{"formula": "BeTe", "sg": "F-43m", "xc": "DFT (LDA)", "static dielectric constant": 8}
{"formula": "NaIn2I3", "sg": "Immm", "xc": "DFT (r2SCAN)", "static dielectric constant": 20}
{"formula": "CaPb4Se3S2", "sg": "Cm", "xc": "DFT (PBEsol)", "remark": "doubtful", "static dielectric constant": 73}
{"formula": "ScZnRhO4", "sg": "Imma", "case": "(100) in-plane biaxial strain of +0.75%", "xc": "DFT (r2SCAN)", "remark": "doubtful", "static dielectric constant": 13}
{"formula": "MgCN2", "sg": "R-3m", "case": "+2% biaxial strain in the (0001) plane, other dimensions held", "xc": "DFT (PBEsol)", "static dielectric constant": 9}
{"formula": "Sr6As3P", "sg": "Cm", "xc": "DFT (PBEsol)", "remark": "doubtful", "static dielectric constant": 18}
{"formula": "AgPN2", "sg": "I-42d", "xc": "DFT (LDA)", "static dielectric constant": 11}
{"formula": "Cu2CaCl4", "sg": "P-42m", "xc": "DFT (r2SCAN)", "static dielectric constant": 7}
{"formula": "ZnSiAs2", "sg": "Pna21", "xc": "DFT (r2SCAN)", "static dielectric constant": 12}
{"formula": "Ga2S2Te", "sg": "I41md", "case": "+1.5% biaxial strain parallel to (110), zero out-of-plane strain", "xc": "DFT (r2SCAN)", "static dielectric constant": 8}
{"formula": "In2GaAlP4", "sg": "Cm", "case": "(100) in-plane biaxial strain of -1.2%", "xc": "DFT (r2SCAN)", "static dielectric constant": 11}
{"formula": "RbIn2TlSe4", "sg": "P-6m2", "case": "+2% biaxial strain parallel to (10-10), zero out-of-plane strain", "xc": "DFT (r2SCAN)", "static dielectric constant": 21}
{"formula": "NaAg2YCl6", "sg": "R-3", "xc": "DFT (PBEsol)", "static dielectric constant": 9}
{"formula": "Cs2MoO2S2", "sg": "C2/c", "case": "-1.2% biaxial strain in the (001) plane", "xc": "DFT (r2SCAN)", "static dielectric constant": 6}
{"formula": "RbBa2TaO5", "sg": "Immm", "case": "lattice fixed to that of RbSr2TaO5", "xc": "DFT (r2SCAN)", "static dielectric constant": 26}
{"formula": "SrTa2O6", "sg": "C2/m", "xc": "DFT (PBEsol)", "static dielectric constant": 13, "expt.": "SrTa2O6 (phase not stated): static permittivity = 110"}